| compound | system | theory | remark | core-level Hf 4f7/2 binding energy (from the vacuum level of the adsorbate-free surface, calibrated to one measured line) [eV] |
|---|---|---|---|---|
| clean (-111) face of HfO2 in the monoclinic phase | surface Hf atom (bonded to 6 O, and to N of the adsorbate; 0.9 Å below the adsorbate-free surface's top heavy atom) beside reacted SiMe2(NMe2)2 (split into C4H12NSi (on Hf and O) and C2H6N (on Hf)), coverage 0.76 per nm² | PBEsol ΔSCF on r²SCAN+rVV10 geometries | its lab check passed, but had no case like this; its calibration, in a metal, may not carry over; other products may be lower; less sure for a transition metal in a compound | 21.49 |
| dehydrated amorphous SiO2 with strained, exposed Si sites and 1.4 free OH/nm² | Hf atom (in Cl3Hf; bonded to 3 Cl, and to O of the surface) of reacted HfCl4 (split into Cl3Hf (on O) and Cl (on Si)), coverage 0.69 per nm² | r²SCAN ΔSCF on r²SCAN+rVV10 geometries | its lab check passed, but had no case like this; one small patch, and a learned potential made the glass; the surface is metastable, as it has a lower form; its calibration, in a metal, may not carry over; other products may be lower; less sure for a transition metal in a compound | 23.38 |